Simulation summary

* rhombohedral Tl4Ta3WO12 in R-3m, no. 166, neutral V_O defect, μ_O at the O-rich limit: r2SCAN+rVV10 defect formation energy 6.01 eV
* monoclinic Na3BN2 in P2_1/c, no. 14, neutral V_B defect, μ_B at the B-rich limit: r2SCAN defect formation energy 5.04 eV
* monoclinic Si39C41 in Pm, no. 6, neutral V_Si defect, μ_Si at the Si-rich limit: r2SCAN defect formation energy 5.72 eV
* monoclinic Li7BiS2 in C2/m, no. 12, neutral V_S defect, μ_S at the S-rich limit: r2SCAN+rVV10 defect formation energy 4.91 eV
* FeRuAl4 in F222, neutral Fe vacancy, Fe-rich: r2SCAN defect formation energy 2.06 eV
* Al3MoO6 in R3, neutral Mo vacancy, Mo-rich: r2SCAN+U defect formation energy 3.56 eV
* trigonal Sc2HfN3 in P-3m1, no. 164, neutral V_N defect, μ_N at the N-rich limit: r2SCAN defect formation energy 4.41 eV
* MgCdSn2As4 in I-4, neutral Cd vacancy, Cd-rich: r2SCAN defect formation energy 2.70 eV
* rhombohedral Ag3Ir4O14 in R-3m, no. 166, neutral V_O defect, μ_O at the O-rich limit: r2SCAN defect formation energy 0.94 eV
* monoclinic Li3Hf9Ni3Pd5PtAl3Sn6 in Cm, no. 8, neutral V_Ni defect, μ_Ni at the Ni-rich limit: r2SCAN defect formation energy 2.69 eV
* monoclinic La2MnTaO6 in P2_1/c, no. 14, neutral V_O defect, μ_O at the O-rich limit: r2SCAN defect formation energy 5.47 eV
* triclinic CaTh4(AsO4)6 in P1, no. 1, neutral V_O defect, μ_O at the O-rich limit: r2SCAN defect formation energy 2.14 eV
* orthorhombic Ti4Co2Ge3 in Amm2, no. 38, neutral V_Ti defect, μ_Ti at the Ti-rich limit: r2SCAN defect formation energy 1.58 eV
* monoclinic Ag3PbZn2O6 in C2/m, no. 12, neutral V_O defect, μ_O at the O-rich limit: r2SCAN defect formation energy 1.19 eV
* rhombohedral Sr3Sc4O9 in R3, no. 146, neutral V_O defect, μ_O at the O-rich limit: r2SCAN defect formation energy 6.60 eV
* InSe3 in P1, neutral Se vacancy, Se-rich: r2SCAN+rVV10 defect formation energy 0.14 eV
* rhombohedral Ag6Ga7O14 in R-3, no. 148, neutral V_O defect, μ_O at the O-rich limit: r2SCAN defect formation energy 1.27 eV
* Sr4LaAsSe4 in I4/m, neutral Se vacancy, Se-rich: r2SCAN+rVV10 defect formation energy 5.24 eV
* monoclinic GeSi2O6 in C2, no. 5, neutral V_O defect, μ_O at the O-rich limit: r2SCAN defect formation energy 3.34 eV
* cubic Ba8Bi5Mg3O24 in Pm-3m, no. 221, neutral V_O defect, μ_O at the O-rich limit: r2SCAN defect formation energy -0.09 eV
* trigonal Ca9As2Se6 in P-31m, no. 162, neutral V_Se defect, μ_Se at the Se-rich limit: r2SCAN defect formation energy 4.80 eV
* Fe2Rh3Zn in P-3m1, neutral Fe vacancy, Fe-rich: r2SCAN defect formation energy 2.66 eV
* monoclinic AgZnGaTe3 in Cm, no. 8, neutral V_Te defect, μ_Te at the Te-rich limit: r2SCAN+rVV10 defect formation energy 1.81 eV
* 2H-WSe2, neutral V_W defect, μ_W at the W-rich limit: r2SCAN+rVV10 defect formation energy 5.43 eV